Formula, Functional, Remark, Thermochemical threshold at 0 K [eV]
gas-phase negative ion formation via e⁻ + ZrCl(OH)₂ → Zr(OH)₂⁻ + Cl, PBE0-D3(BJ)//ωB97X-D3(BJ), not checked against measurements, 4.96